First-principles data

Q: What does DFT-LDA give for the (001) facet of tetragonal Mg3Zr4 (space group I4/mmm) (d_slab = 16.9 Å) (remark: doubtful: it includes the strain energy of another functional's geometry)?
A: The surface formation energy is 0.92 J/m².